Task: estimate the DFT-PBEsol result for MnGaGe in P4/nmm ((001) biaxial strain, ε∥ = +2%, ε⊥ = 0).
Answer: density of states within about 0.2 eV of the Fermi energy 0.705 states/eV per atom, spin polarisation near the Fermi level -53.98 %, largest local spin magnetic moment μ_spin 1.734 μB and average in-plane normal stress (+ tensile, − compressive) 5.555 GPa
When unstrained MnGaGe (Cu2Sb type, P4/nmm) is measured, the ordered moment is 1.66 μB (for Mn, M(I) site).

Task: estimate the DFT-HSE06 result for Pt3NiGe4 in Pm.
Answer: calculated Eg 0.00 eV

Task: estimate the DFT-r2SCAN result for TaWIr6 in P-6m2 (-2% biaxial strain in the (0001) plane).
Answer: cell length a 5.429 Å, c-axis length 4.481 Å, density 22.03 g/cm³, ⟨dNN⟩ 2.697 Å, minimum distance from Ta to its nearest neighbors 2.715 Å and maximum distance from Ta to its first-shell neighbors 2.750 Å

Task: estimate the DFT-HSE06 result for LaRu2In2B in P4/mmm.
Answer: density of states within about 0.2 eV of the Fermi energy 0.249 states/eV per atom